Relaxed structures from a DFT study of Si substituting for Al at the coincidence interface of IrAl(110) with O-terminated α-quartz SiO2(0001)

They can include metastable forms and reference structures, such as a clean host or a free molecule. Learned potentials proposed many of the starting structures, and made any amorphous part.

A periodic cell (Al62Ir63O72Si31), relaxed in r2SCAN with the first 38 atoms held:
228
Lattice="0 8.4671 0 -14.9678 0 0 -0.5509 -0.9643 24.3807" pbc="T T T"
Al -13.237 5.798 0.03
Ir -11.654 3.869 0.143
Al -4.306 5.952 0.079
Ir -8.662 8.091 0.149
Ir -5.742 3.913 0.219
Ir -14.893 3.962 0.206
Ir -8.649 4.043 0.19
Ir -2.746 4.045 0.237
Ir -14.695 8.234 0.212
Ir -11.917 8.236 0.198
Ir -2.844 8.154 0.217
Ir -5.69 8.269 0.213
Si -12.215 1.579 21.498
Si -9.733 5.807 21.552
Si -14.733 5.739 21.717
Si -7.29 1.727 21.75
Si -2.18 1.705 21.793
Si -4.706 5.992 21.775
O -13.592 0.952 21.983
O -0.994 4.904 22.312
O -10.976 5.304 22.412
O -5.91 1.82 22.624
O -8.476 5.984 22.592
O -3.346 6.146 22.655
O -8.473 1.477 22.832
O -11.264 1.665 22.831
O -3.3 1.253 22.92
O -0.937 1.65 22.893
O -5.817 5.534 22.92
O -13.713 5.913 22.992
Al -14.182 0.908 23.604
Al -2.096 5.154 23.636
Al -4.886 0.878 23.799
Al -7.585 5.045 23.811
Al -10.874 5.057 24.145
Al -10.785 0.637 24.218
Al -1.925 0.715 24.338
Al -7.863 0.76 24.372
Al -13.237 3.765 2.091
Al -10.237 3.792 2.136
Al -10.265 8.016 2.076
Al -1.267 8.021 2.148
Ir -14.767 1.714 2.2
Ir -11.741 1.672 2.182
Ir -8.773 1.664 2.153
Ir -5.776 1.69 2.215
Ir -2.782 1.679 2.191
Al -7.261 3.803 2.175
Al -4.267 3.781 2.196
Al -1.297 3.815 2.228
Ir -14.743 5.907 2.187
Ir -11.76 5.902 2.156
Ir -8.777 5.917 2.183
Ir -5.779 5.915 2.199
Ir -2.767 5.938 2.239
Al -13.275 8.043 2.214
Al -7.258 8.01 2.169
Al -4.276 8.043 2.225
Al -13.25 1.691 4.249
Al -10.279 1.681 4.234
Al -13.266 5.918 4.239
Al -10.255 5.918 4.237
Al -7.269 1.681 4.253
Al -4.271 1.687 4.274
Al -1.285 1.69 4.256
Ir -14.745 3.797 4.307
Ir -11.762 3.805 4.274
Ir -8.765 3.782 4.28
Ir -5.775 3.803 4.308
Ir -2.783 3.806 4.314
Al -7.283 5.923 4.252
Al -4.276 5.927 4.266
Al -1.266 5.93 4.278
Ir -14.759 8.045 4.306
Ir -11.758 8.017 4.278
Ir -8.776 8.039 4.278
Ir -5.776 8.028 4.308
Ir -2.768 8.036 4.322
Ir -14.754 1.676 6.389
Ir -11.761 1.677 6.356
Ir -8.776 1.683 6.358
Ir -5.768 1.669 6.375
Ir -2.774 1.686 6.376
Al -13.268 3.802 6.421
Al -10.267 3.797 6.399
Al -7.248 3.799 6.42
Al -4.287 3.8 6.424
Al -1.267 3.802 6.429
Ir -14.754 5.927 6.384
Ir -11.765 5.915 6.356
Ir -8.76 5.907 6.352
Ir -5.773 5.925 6.382
Ir -2.774 5.915 6.382
Al -13.259 8.034 6.437
Al -10.278 8.033 6.393
Al -7.276 8.033 6.417
Al -4.256 8.037 6.438
Al -1.286 8.041 6.466
Ir -11.744 3.802 8.44
Ir -8.758 3.806 8.447
Al -10.243 5.927 8.441
Ir -8.781 8.043 8.435
Al -13.242 1.716 8.5
Al -10.295 1.682 8.516
Al -7.272 1.702 8.473
Al -4.248 1.684 8.543
Al -1.292 1.69 8.544
Ir -14.776 3.822 8.491
Ir -5.744 3.79 8.484
Ir -2.789 3.805 8.45
Al -13.29 5.904 8.524
Al -7.255 5.902 8.537
Al -4.264 5.933 8.508
Al -1.291 5.943 8.549
Ir -14.726 8.04 8.527
Ir -11.762 8.036 8.489
Ir -5.788 8.041 8.484
Ir -2.785 8.058 8.501
Ir -11.726 5.833 10.445
Ir -14.731 1.723 10.512
Ir -8.796 1.682 10.501
Ir -5.753 1.665 10.535
Ir -8.771 5.954 10.531
Al -7.32 -0.39 10.618
Ir -11.752 1.74 10.581
Al -10.23 3.834 10.64
Ir -14.775 5.882 10.592
Ir -5.756 5.867 10.556
Ir -2.796 6.117 10.586
Ir -2.842 1.457 10.7
Ir -13.24 -0.417 10.864
Ir -1.411 3.781 10.887
Ir -4.088 3.819 10.95
Al -7.252 3.648 11.135
Al -13.283 3.748 11.177
Al -10.427 7.906 11.158
Al -4.482 7.902 11.289
Al -0.993 -0.394 11.364
Si -4.468 1.805 12.478
Al -7.246 5.903 12.525
Al -10.001 1.671 12.596
Al -12.884 6.076 12.574
Al -1.018 2.19 12.842
Al -2.069 5.193 12.806
O -10.37 -0.043 13.023
O -7.511 4.178 13.01
O -13.134 4.289 12.995
O -4.785 0.094 13.085
O -1.043 0.277 13.133
O -2.208 3.702 13.823
O -6.827 6.941 13.802
O -9.479 2.592 13.938
O -4.466 2.441 13.986
O -14.739 2.474 14.02
O -2.027 6.487 13.973
O -12.171 6.716 14.002
Si -5.785 -0.446 14.331
Si -8.411 3.713 14.331
Si -13.745 3.647 14.408
Si -11.159 7.884 14.386
Si -1.347 7.84 14.492
Si -3.5 3.474 14.783
O -6.616 0.796 14.917
O -9.164 5.038 14.866
O -11.936 0.686 14.995
O -4.323 4.818 15.119
O -14.511 4.902 15.08
O -2.248 0.399 15.37
O -12.581 3.155 15.428
O -15.047 7.43 15.44
O -10.019 7.426 15.441
O -7.377 3.227 15.475
O -4.859 7.38 15.486
Si -6.92 1.821 16.125
O -2.915 2.849 16.137
Si -9.479 6.051 16.09
Si -12.084 1.793 16.159
Si -4.491 5.997 16.226
Si -14.56 6.068 16.191
Si -2.247 1.451 16.594
O -10.655 2.011 16.878
O -13.113 6.298 16.856
O -8.125 6.318 16.926
O -5.571 2.04 16.986
O -3.108 6.22 17.008
O -8.103 1.256 17.06
O -0.77 1.745 17.133
O -10.608 5.448 17.076
O -13.153 1.291 17.271
O -5.625 5.601 17.303
O -0.614 5.595 17.363
O -3.227 0.921 17.758
Si -9.497 1.444 17.853
Si -11.989 5.727 17.869
Si -7.072 5.737 18
Si -14.504 1.462 18.133
Si -2.028 5.781 18.114
Si -4.672 1.489 18.21
O -9.88 0.003 18.47
O -12.445 4.325 18.525
O -7.515 4.282 18.539
O -5.42 0.24 18.867
O -2.515 4.429 18.865
O -14.838 0.119 18.973
O -11.799 6.815 19.044
O -9.31 2.478 19.08
O -14.373 2.692 19.169
O -1.913 6.934 19.233
O -4.471 2.68 19.28
O -7.013 6.71 19.298
Si -10.806 -0.551 19.678
Si -8.434 3.661 19.718
Si -13.31 3.761 19.767
Si -6.233 -0.54 20
Si -0.941 -0.509 20.007
Si -3.509 3.778 19.954
O -11.607 0.685 20.303
O -9.389 4.779 20.347
O -14.101 4.983 20.448
O -1.907 0.627 20.648
O -4.477 4.88 20.637
O -7.243 0.465 20.737
O -12.377 3.064 20.873
O -7.485 3.084 20.902
O -9.939 7.251 20.855
O -2.618 3.076 21.112
O -5.173 7.372 21.102
O -15.166 7.207 21.212

A periodic cell (Al62Ir63O72Si31), relaxed in r2SCAN with the first 38 atoms held:
228
Lattice="0 8.4671 0 -14.9678 0 0 -0.5509 -0.9643 24.3807" pbc="T T T"
Al -13.237 5.798 0.03
Ir -11.654 3.869 0.143
Al -4.306 5.952 0.079
Ir -8.662 8.091 0.149
Ir -5.742 3.913 0.219
Ir -14.893 3.962 0.206
Ir -8.649 4.043 0.19
Ir -2.746 4.045 0.237
Ir -14.695 8.234 0.212
Ir -11.917 8.236 0.198
Ir -2.844 8.154 0.217
Ir -5.69 8.269 0.213
Si -12.215 1.579 21.498
Si -9.733 5.807 21.552
Si -14.733 5.739 21.717
Si -7.29 1.727 21.75
Si -2.18 1.705 21.793
Si -4.706 5.992 21.775
O -13.592 0.952 21.983
O -0.994 4.904 22.312
O -10.976 5.304 22.412
O -5.91 1.82 22.624
O -8.476 5.984 22.592
O -3.346 6.146 22.655
O -8.473 1.477 22.832
O -11.264 1.665 22.831
O -3.3 1.253 22.92
O -0.937 1.65 22.893
O -5.817 5.534 22.92
O -13.713 5.913 22.992
Al -14.182 0.908 23.604
Al -2.096 5.154 23.636
Al -4.886 0.878 23.799
Al -7.585 5.045 23.811
Al -10.874 5.057 24.145
Al -10.785 0.637 24.218
Al -1.925 0.715 24.338
Al -7.863 0.76 24.372
Al -13.234 3.767 2.091
Al -10.236 3.795 2.136
Al -10.264 8.019 2.076
Al -1.264 8.023 2.147
Ir -14.763 1.717 2.2
Ir -11.739 1.675 2.183
Ir -8.773 1.667 2.152
Ir -5.774 1.692 2.212
Ir -2.779 1.681 2.189
Al -7.26 3.805 2.173
Al -4.265 3.783 2.194
Al -1.294 3.817 2.226
Ir -14.74 5.909 2.187
Ir -11.758 5.905 2.155
Ir -8.776 5.92 2.181
Ir -5.778 5.917 2.196
Ir -2.764 5.941 2.235
Al -13.273 8.045 2.214
Al -7.257 8.012 2.168
Al -4.274 8.045 2.223
Al -10.276 1.685 4.234
Al -13.261 5.922 4.238
Al -10.252 5.922 4.236
Al -7.281 5.926 4.25
Al -13.247 1.695 4.25
Al -7.267 1.684 4.25
Al -4.267 1.69 4.269
Al -1.279 1.693 4.254
Ir -14.74 3.801 4.307
Ir -11.758 3.809 4.274
Ir -8.763 3.785 4.28
Ir -5.772 3.805 4.302
Ir -2.777 3.808 4.309
Al -4.272 5.93 4.262
Al -1.264 5.933 4.275
Ir -14.755 8.049 4.305
Ir -11.754 8.021 4.28
Ir -8.775 8.042 4.278
Ir -5.773 8.032 4.303
Ir -2.763 8.04 4.318
Ir -14.75 1.682 6.392
Ir -11.756 1.683 6.357
Ir -8.771 1.687 6.357
Ir -5.761 1.672 6.368
Ir -2.766 1.691 6.373
Al -13.265 3.805 6.421
Al -10.262 3.801 6.399
Al -7.243 3.802 6.413
Al -4.282 3.805 6.414
Al -1.259 3.806 6.427
Ir -14.748 5.934 6.382
Ir -11.761 5.921 6.359
Ir -8.758 5.912 6.355
Ir -5.77 5.926 6.371
Ir -2.767 5.918 6.374
Al -13.254 8.042 6.435
Al -10.275 8.04 6.397
Al -7.27 8.036 6.411
Al -4.249 8.038 6.43
Al -1.28 8.047 6.465
Ir -11.739 3.8 8.44
Ir -8.745 3.8 8.45
Ir -2.785 3.825 8.436
Al -10.238 5.936 8.444
Ir -8.774 8.057 8.438
Al -13.236 1.724 8.511
Al -10.289 1.69 8.525
Al -7.252 1.705 8.466
Al -4.238 1.686 8.521
Ir -14.772 3.827 8.494
Ir -5.734 3.805 8.473
Al -13.286 5.912 8.511
Al -7.249 5.907 8.527
Al -4.263 5.942 8.506
Al -1.284 5.951 8.544
Ir -5.783 8.032 8.468
Ir -14.714 8.053 8.53
Ir -11.758 8.06 8.497
Ir -2.777 8.054 8.492
Al -1.287 1.698 8.554
Ir -11.746 5.838 10.435
Ir -14.708 1.736 10.524
Ir -8.795 1.683 10.531
Ir -5.745 1.656 10.484
Ir -8.754 5.964 10.523
Al -7.298 -0.386 10.616
Ir -2.821 1.481 10.647
Al -10.22 3.877 10.618
Ir -14.768 5.891 10.57
Ir -5.76 5.872 10.555
Ir -2.797 6.125 10.581
Ir -11.699 1.765 10.651
Ir -13.263 -0.408 10.894
Ir -4.08 3.812 10.921
Ir -1.421 3.786 10.89
Al -10.415 7.903 11.042
Al -7.209 3.639 11.093
Al -13.28 3.765 11.195
Al -4.488 7.911 11.327
Al -1.014 -0.372 11.356
Si -10.055 1.662 12.451
Al -7.26 5.867 12.525
Al -4.569 1.796 12.613
Al -12.835 6.099 12.579
Al -2.135 5.169 12.82
Al -1.063 2.242 12.882
O -10.314 0.072 13.032
O -7.565 4.128 12.977
O -13.133 4.324 13.008
O -4.838 -0.012 13.106
O -1.084 0.309 13.125
O -9.601 2.553 13.758
O -2.234 3.66 13.832
O -6.834 6.809 13.871
O -14.73 2.487 14.011
O -2.033 6.491 13.956
O -12.081 6.749 13.975
O -4.523 2.451 14.192
Si -8.495 3.65 14.256
Si -11.095 -0.542 14.39
Si -5.813 -0.532 14.352
Si -13.737 3.656 14.412
Si -1.366 7.851 14.48
O -9.262 4.942 14.84
O -6.68 0.709 14.903
Si -3.5 3.464 14.866
O -11.903 0.673 15.048
O -14.505 4.901 15.097
O -4.242 4.863 15.168
O -2.252 0.412 15.371
O -7.514 3.104 15.408
O -12.567 3.153 15.422
O -15.055 7.433 15.413
O -9.93 7.411 15.386
O -4.886 7.387 15.552
Si -6.949 1.754 16.097
Si -9.479 6.007 16.051
Si -12.06 1.81 16.179
O -2.825 2.894 16.21
Si -14.569 6.083 16.187
Si -4.474 6.015 16.279
Si -2.235 1.446 16.614
O -10.617 2.043 16.871
O -5.6 2.031 16.948
O -8.107 6.231 16.87
O -13.123 6.325 16.853
O -8.093 1.204 17.092
O -10.625 5.479 17.057
O -3.109 6.283 17.075
O -0.748 1.668 17.158
O -13.116 1.314 17.304
O -5.607 5.566 17.338
O -0.618 5.611 17.362
O -3.251 0.915 17.746
Si -9.489 1.435 17.864
Si -12.002 5.74 17.863
Si -7.07 5.715 17.993
Si -2.014 5.799 18.142
Si -14.476 1.452 18.158
Si -4.694 1.5 18.182
O -9.911 -0.004 18.457
O -12.453 4.331 18.511
O -7.515 4.269 18.551
O -5.438 0.262 18.867
O -2.501 4.445 18.884
O -14.774 0.113 19.019
O -9.304 2.46 19.098
O -11.813 6.808 19.055
O -14.38 2.704 19.172
O -4.479 2.707 19.233
O -7.04 6.729 19.262
O -1.87 6.94 19.264
Si -10.817 -0.557 19.68
Si -8.436 3.654 19.728
Si -13.31 3.768 19.763
Si -3.516 3.78 19.945
Si -6.248 -0.539 19.985
Si -0.905 -0.498 20.032
O -11.61 0.682 20.306
O -9.394 4.773 20.349
O -14.098 4.994 20.443
O -1.885 0.64 20.644
O -4.484 4.875 20.64
O -7.252 0.463 20.739
O -9.939 7.249 20.85
O -12.377 3.063 20.866
O -7.482 3.089 20.912
O -2.639 3.066 21.107
O -5.187 7.358 21.083
O -15.155 7.219 21.25

A periodic cell (Al62Ir63O72Si31), relaxed in r2SCAN with the first 38 atoms held:
228
Lattice="0 8.4671 0 -14.9678 0 0 -0.5509 -0.9643 24.3807" pbc="T T T"
Al -13.237 5.798 0.03
Ir -11.654 3.869 0.143
Al -4.306 5.952 0.079
Ir -8.662 8.091 0.149
Ir -5.742 3.913 0.219
Ir -14.893 3.962 0.206
Ir -8.649 4.043 0.19
Ir -2.746 4.045 0.237
Ir -14.695 8.234 0.212
Ir -11.917 8.236 0.198
Ir -2.844 8.154 0.217
Ir -5.69 8.269 0.213
Si -12.215 1.579 21.498
Si -9.733 5.807 21.552
Si -14.733 5.739 21.717
Si -7.29 1.727 21.75
Si -2.18 1.705 21.793
Si -4.706 5.992 21.775
O -13.592 0.952 21.983
O -0.994 4.904 22.312
O -10.976 5.304 22.412
O -5.91 1.82 22.624
O -8.476 5.984 22.592
O -3.346 6.146 22.655
O -8.473 1.477 22.832
O -11.264 1.665 22.831
O -3.3 1.253 22.92
O -0.937 1.65 22.893
O -5.817 5.534 22.92
O -13.713 5.913 22.992
Al -14.182 0.908 23.604
Al -2.096 5.154 23.636
Al -4.886 0.878 23.799
Al -7.585 5.045 23.811
Al -10.874 5.057 24.145
Al -10.785 0.637 24.218
Al -1.925 0.715 24.338
Al -7.863 0.76 24.372
Al -13.232 3.758 2.091
Al -10.232 3.784 2.135
Al -10.259 8.008 2.075
Al -1.262 8.013 2.147
Ir -14.759 1.707 2.2
Ir -11.734 1.666 2.182
Ir -8.766 1.657 2.152
Ir -5.769 1.681 2.214
Ir -2.774 1.671 2.192
Al -7.254 3.795 2.174
Al -4.26 3.772 2.195
Al -1.29 3.807 2.228
Ir -14.736 5.9 2.189
Ir -11.754 5.895 2.156
Ir -8.77 5.909 2.183
Ir -5.771 5.907 2.199
Ir -2.759 5.93 2.239
Al -13.269 8.034 2.213
Al -7.252 8.001 2.167
Al -4.269 8.034 2.224
Al -13.24 1.68 4.246
Al -10.264 1.669 4.228
Al -13.254 5.905 4.24
Al -10.245 5.905 4.237
Al -7.27 5.909 4.249
Al -7.256 1.668 4.251
Al -4.259 1.674 4.272
Al -1.273 1.678 4.254
Ir -14.733 3.785 4.311
Ir -11.751 3.792 4.274
Ir -8.753 3.769 4.278
Ir -5.761 3.788 4.306
Ir -2.77 3.791 4.315
Al -4.263 5.912 4.267
Al -1.256 5.915 4.28
Ir -14.747 8.031 4.306
Ir -11.745 8.005 4.276
Ir -8.764 8.026 4.277
Ir -5.764 8.015 4.306
Ir -2.755 8.023 4.321
Ir -11.737 1.661 6.347
Ir -8.742 5.89 6.349
Ir -14.738 1.657 6.385
Ir -8.757 1.665 6.356
Ir -5.749 1.652 6.373
Ir -2.757 1.668 6.38
Al -13.257 3.788 6.427
Al -10.248 3.781 6.395
Al -7.23 3.78 6.414
Al -4.266 3.783 6.431
Al -1.249 3.784 6.438
Ir -14.737 5.912 6.39
Ir -11.75 5.896 6.358
Ir -5.759 5.902 6.375
Ir -2.755 5.892 6.38
Al -13.239 8.014 6.429
Al -10.259 8.014 6.39
Al -7.256 8.014 6.414
Al -4.24 8.014 6.434
Al -1.271 8.021 6.465
Ir -11.718 3.778 8.441
Ir -8.734 3.785 8.443
Al -10.216 5.906 8.433
Ir -8.759 8.022 8.433
Al -13.186 1.691 8.461
Al -10.262 1.658 8.513
Al -7.24 1.681 8.469
Al -4.23 1.658 8.528
Al -1.293 1.67 8.541
Ir -14.756 3.775 8.506
Ir -5.725 3.785 8.483
Ir -2.77 3.799 8.464
Al -13.283 5.879 8.54
Al -7.24 5.883 8.536
Al -4.253 5.915 8.507
Al -1.257 5.915 8.543
Ir -14.705 8.033 8.524
Ir -11.743 8.009 8.486
Ir -5.771 8.005 8.474
Ir -2.766 8.01 8.496
Ir -11.688 5.803 10.439
Ir -5.742 1.621 10.494
Ir -14.665 1.706 10.494
Ir -8.754 1.661 10.502
Ir -8.756 5.935 10.533
Ir -2.824 1.423 10.627
Ir -11.717 1.694 10.566
Al -10.194 3.798 10.633
Ir -14.779 5.822 10.61
Ir -5.744 5.845 10.562
Ir -2.772 6.046 10.577
Al -7.291 8.046 10.62
Ir -4.095 3.76 10.92
Ir -13.19 7.994 10.86
Ir -1.446 3.706 11.041
Al -13.201 3.733 11.13
Al -0.977 -0.438 11.217
Al -7.191 3.612 11.163
Al -10.391 7.888 11.166
Al -4.459 7.881 11.357
Al -7.219 5.888 12.544
Al -9.987 1.659 12.587
Al -4.493 1.815 12.633
Si -0.576 2.024 12.587
Al -12.881 6.065 12.557
Al -2.11 5.328 12.87
O -10.356 -0.051 13.03
O -7.513 4.166 13.016
O -13.108 4.266 12.983
O -4.809 0.024 13.122
O -0.912 0.391 13.086
O -9.512 2.616 13.921
O -2.088 6.758 13.863
O -6.842 6.901 13.852
O -14.798 2.521 13.958
O -2.373 4.111 14.035
O -12.175 6.712 13.989
O -4.492 2.528 14.175
Si -8.433 3.723 14.333
Si -5.822 -0.451 14.362
Si -13.763 3.695 14.386
Si -11.167 7.883 14.382
Si -1.335 -0.464 14.484
O -6.684 0.815 14.869
Si -3.604 3.632 14.914
O -9.182 5.056 14.856
O -11.964 0.688 14.977
O -14.535 4.951 15.029
O -2.207 0.604 15.312
O -4.567 4.879 15.298
O -12.669 3.13 15.431
O -15.078 7.481 15.435
O -7.428 3.235 15.496
O -10.043 7.437 15.456
O -4.939 7.477 15.601
Si -6.952 1.817 16.107
Si -9.498 6.055 16.092
Si -12.12 1.779 16.158
Si -14.599 6.102 16.171
O -2.936 3.006 16.258
Si -4.571 6.095 16.344
Si -2.27 1.586 16.599
O -13.147 6.301 16.839
O -10.692 2.016 16.87
O -8.153 6.316 16.944
O -8.142 1.24 17.035
O -5.62 2.016 16.994
O -3.126 6.282 17.024
O -10.641 5.446 17.058
O -0.783 1.815 17.159
O -13.183 1.271 17.268
O -0.649 5.608 17.333
O -5.632 5.753 17.506
O -3.244 0.933 17.713
Si -9.523 1.442 17.839
Si -12.019 5.731 17.856
Si -14.525 1.469 18.143
Si -7.13 5.779 18.071
Si -2.054 5.789 18.111
Si -4.692 1.471 18.196
O -9.912 0.002 18.456
O -12.469 4.327 18.512
O -7.539 4.297 18.558
O -5.423 0.208 18.862
O -2.541 4.435 18.858
O -14.867 0.114 18.958
O -11.825 6.816 19.033
O -9.324 2.472 19.067
O -14.363 2.676 19.2
O -4.483 2.659 19.277
O -1.914 6.912 19.256
O -7.138 6.743 19.375
Si -10.824 -0.557 19.671
Si -8.455 3.652 19.723
Si -13.306 3.759 19.773
Si -3.526 3.767 19.945
Si -6.252 -0.541 20.005
Si -0.948 -0.516 20.011
O -11.617 0.68 20.303
O -9.415 4.764 20.354
O -14.096 4.981 20.453
O -4.487 4.865 20.649
O -7.243 0.481 20.736
O -1.913 0.618 20.657
O -9.953 7.244 20.845
O -12.362 3.067 20.875
O -7.502 3.085 20.908
O -2.62 3.07 21.1
O -5.182 7.364 21.096
O -15.156 7.21 21.213

A periodic cell (Al62Ir63O72Si31), relaxed in r2SCAN with the first 38 atoms held:
228
Lattice="0 8.4671 0 -14.9678 0 0 -0.5509 -0.9643 24.3807" pbc="T T T"
Al -13.237 5.798 0.03
Ir -11.654 3.869 0.143
Al -4.306 5.952 0.079
Ir -8.662 8.091 0.149
Ir -5.742 3.913 0.219
Ir -14.893 3.962 0.206
Ir -8.649 4.043 0.19
Ir -2.746 4.045 0.237
Ir -14.695 8.234 0.212
Ir -11.917 8.236 0.198
Ir -2.844 8.154 0.217
Ir -5.69 8.269 0.213
Si -12.215 1.579 21.498
Si -9.733 5.807 21.552
Si -14.733 5.739 21.717
Si -7.29 1.727 21.75
Si -2.18 1.705 21.793
Si -4.706 5.992 21.775
O -13.592 0.952 21.983
O -0.994 4.904 22.312
O -10.976 5.304 22.412
O -5.91 1.82 22.624
O -8.476 5.984 22.592
O -3.346 6.146 22.655
O -8.473 1.477 22.832
O -11.264 1.665 22.831
O -3.3 1.253 22.92
O -0.937 1.65 22.893
O -5.817 5.534 22.92
O -13.713 5.913 22.992
Al -14.182 0.908 23.604
Al -2.096 5.154 23.636
Al -4.886 0.878 23.799
Al -7.585 5.045 23.811
Al -10.874 5.057 24.145
Al -10.785 0.637 24.218
Al -1.925 0.715 24.338
Al -7.863 0.76 24.372
Al -13.239 3.766 2.091
Al -10.241 3.793 2.137
Al -10.269 8.017 2.075
Al -1.268 8.022 2.146
Ir -14.769 1.716 2.199
Ir -11.746 1.674 2.183
Ir -8.779 1.666 2.151
Ir -5.781 1.69 2.213
Ir -2.786 1.68 2.188
Al -7.265 3.804 2.174
Al -4.27 3.782 2.194
Al -1.3 3.816 2.227
Ir -14.746 5.907 2.187
Ir -11.765 5.903 2.157
Ir -8.783 5.918 2.182
Ir -5.784 5.916 2.197
Ir -2.77 5.939 2.237
Al -13.278 8.043 2.213
Al -7.263 8.011 2.167
Al -4.279 8.044 2.222
Al -10.287 1.684 4.235
Al -7.278 1.684 4.249
Al -13.275 5.92 4.244
Al -10.263 5.92 4.237
Al -7.291 5.923 4.249
Al -13.257 1.693 4.25
Al -4.278 1.689 4.269
Al -1.289 1.692 4.252
Ir -14.75 3.799 4.308
Ir -11.769 3.807 4.274
Ir -8.773 3.784 4.28
Ir -5.783 3.803 4.305
Ir -2.788 3.807 4.309
Al -4.282 5.926 4.264
Al -1.271 5.93 4.277
Ir -14.764 8.047 4.305
Ir -11.766 8.019 4.279
Ir -8.785 8.041 4.275
Ir -5.784 8.03 4.303
Ir -2.773 8.037 4.315
Ir -14.764 1.679 6.392
Ir -11.772 1.681 6.357
Ir -8.784 1.687 6.358
Ir -5.779 1.675 6.37
Ir -2.78 1.691 6.364
Al -13.279 3.806 6.425
Al -10.277 3.8 6.4
Al -7.257 3.802 6.421
Al -4.301 3.804 6.418
Al -1.273 3.806 6.426
Ir -14.767 5.931 6.39
Ir -11.776 5.917 6.358
Ir -8.771 5.909 6.35
Ir -5.786 5.921 6.374
Ir -2.78 5.912 6.375
Al -13.27 8.036 6.44
Al -10.291 8.037 6.39
Al -7.29 8.034 6.405
Al -4.265 8.035 6.418
Al -1.289 8.041 6.456
Ir -11.754 3.806 8.441
Ir -8.764 3.812 8.449
Ir -2.8 3.809 8.44
Al -10.256 5.931 8.441
Ir -8.794 8.045 8.424
Ir -5.799 8.032 8.446
Al -13.258 1.721 8.506
Al -10.305 1.687 8.508
Al -7.272 1.705 8.476
Al -4.255 1.687 8.508
Ir -14.796 3.83 8.495
Ir -5.752 3.807 8.51
Al -13.31 5.908 8.527
Al -7.26 5.908 8.542
Al -4.272 5.93 8.498
Ir -14.742 8.043 8.531
Ir -11.775 8.041 8.491
Ir -2.792 8.055 8.46
Al -1.307 1.69 8.554
Al -1.333 5.949 8.595
Ir -11.747 5.838 10.444
Ir -5.733 1.595 10.492
Ir -8.807 1.686 10.49
Ir -14.745 1.75 10.521
Ir -8.781 5.964 10.53
Al -7.354 -0.381 10.605
Ir -11.753 1.743 10.578
Al -10.236 3.844 10.641
Ir -14.795 5.878 10.605
Ir -5.741 5.964 10.58
Ir -2.914 6.228 10.648
Ir -2.869 1.428 10.653
Ir -13.257 -0.404 10.868
Ir -4.108 3.829 10.925
Ir -1.456 3.799 10.875
Al -7.208 3.624 11.105
Al -13.27 3.749 11.181
Al -10.444 7.905 11.155
Si -4.591 7.968 11.317
Al -0.962 -0.37 11.376
Al -7.303 5.876 12.525
Al -10.012 1.666 12.587
Al -4.525 1.847 12.601
Al -12.888 6.08 12.579
Al -2.126 5.179 12.817
Al -1.058 2.236 12.871
O -10.375 -0.049 13.014
O -7.509 4.139 12.985
O -13.128 4.29 12.996
O -4.823 -0.026 13.053
O -1.08 0.303 13.133
O -2.218 3.665 13.826
O -6.855 6.854 13.839
O -9.481 2.573 13.933
O -14.734 2.477 14.009
O -2.028 6.486 13.97
O -12.167 6.712 14.004
O -4.472 2.412 14.209
Si -5.81 -0.523 14.331
Si -8.398 3.683 14.318
Si -13.736 3.642 14.409
Si -11.147 7.875 14.384
Si -1.357 7.846 14.49
O -6.631 0.745 14.886
Si -3.47 3.455 14.874
O -9.142 5.011 14.861
O -11.918 0.675 15.005
O -14.5 4.896 15.083
O -4.238 4.841 15.173
O -2.243 0.406 15.384
O -12.573 3.141 15.427
O -15.042 7.428 15.418
O -9.993 7.408 15.418
O -7.356 3.19 15.451
O -4.866 7.374 15.503
Si -6.891 1.785 16.097
Si -9.461 6.034 16.077
Si -12.051 1.79 16.163
O -2.788 2.895 16.218
Si -14.555 6.073 16.181
Si -4.466 6.012 16.264
Si -2.203 1.444 16.621
O -13.108 6.304 16.85
O -10.61 2.019 16.855
O -8.111 6.304 16.92
O -5.542 2.002 16.96
O -8.069 1.239 17.057
O -0.71 1.664 17.143
O -10.602 5.447 17.06
O -3.104 6.282 17.063
O -13.09 1.288 17.303
O -5.608 5.597 17.324
O -0.61 5.604 17.353
O -3.2 0.919 17.774
Si -9.465 1.442 17.842
Si -11.979 5.734 17.86
Si -7.061 5.739 18.005
Si -2.007 5.8 18.132
Si -14.449 1.443 18.155
Si -4.651 1.486 18.203
O -9.867 0.009 18.467
O -12.431 4.336 18.528
O -7.503 4.287 18.55
O -5.398 0.247 18.882
O -2.496 4.451 18.884
O -14.765 0.115 19.024
O -11.786 6.825 19.03
O -9.29 2.476 19.071
O -14.358 2.701 19.163
O -4.464 2.7 19.251
O -7.012 6.723 19.293
O -1.862 6.945 19.251
Si -10.797 -0.544 19.673
Si -8.428 3.663 19.72
Si -13.301 3.771 19.766
Si -3.506 3.786 19.949
Si -6.227 -0.534 20
Si -0.902 -0.496 20.029
O -11.6 0.688 20.303
O -9.39 4.776 20.348
O -14.099 4.993 20.443
O -1.885 0.64 20.644
O -4.48 4.882 20.636
O -7.242 0.469 20.734
O -12.377 3.067 20.878
O -7.484 3.088 20.91
O -9.938 7.25 20.853
O -2.63 3.073 21.114
O -5.175 7.373 21.108
O -15.159 7.218 21.25
